Computed values

Crystal, Functional, Remark, Thermochemical threshold energy at 0 K [eV]
gas-phase DEA reaction GaFBr + e⁻ → GaBr⁻ + F, PBE0-D3(BJ)//ωB97X-D3(BJ), not checked against measurements, 2.73